First-principles data

r2SCAN+U run on Cs6Cr2O7 (P21/c), (10-2) surface, ending in CsO over Cs (remark: The ionisation energy lies outside the usual range, so it may be wrong) finished: surface formation energy = 0.2 J m-2
r2SCAN run on NbRhCa2O6 (P2_1/c, no. 14), (10-1) surface plane, terminated by 2 O over O finished: surface formation energy = 1.6 J m-2